Calculations on CsMo3Te6 (space group P-1, #2) with r2SCAN+rVV10 yield a formation energy of -0.46 eV per atom.
Calculations on CdMnVO4 (space group Imma, #74) with r2SCAN+U yield a formation energy of -2.02 eV per atom.
Calculations on CsBSe3 (space group P21/c, #14) with r2SCAN yield a formation energy of -0.70 eV per atom.
Calculations on Li2CoH7 (space group P42nm) with r2SCAN yield a formation energy of -0.21 eV per atom.
With r2SCAN, we obtain for RbNa2P (space group Fm-3m, #225) a formation energy of -0.36 eV per atom.
With r2SCAN+rVV10, we obtain for calcium niobium oxynitride (CaNbO2N) (space group I212121, #24) a formation energy of -2.58 eV per atom.
With r2SCAN, we obtain for PbBiO2F (space group Pmn21, #31) a formation energy of -1.66 eV per atom.
With PBE, we obtain for LiNiB (space group Fddd) a formation energy of -0.23 eV per atom.
With r2SCAN, we obtain for RbHgF2 (space group I4/mmm, #139) a formation energy of -1.97 eV per atom.
With r2SCAN, we obtain for CaAu6Bi2 (space group P3m1, #156) a formation energy of -0.28 eV per atom.
Experimentally, MgH2 (P42/mnm) has a formation enthalpy of -74.43 kJ/mol (298 K, extrapolated from high temperature, decomposition pressure). Calculations on magnesium dihydride (MgH2) (space group Pbca, #61) with r2SCAN yield a formation energy of -0.22 eV per atom.
With r2SCAN, we obtain for Li2ZnGe (space group P63/mmc, #194) a formation energy of -0.39 eV per atom.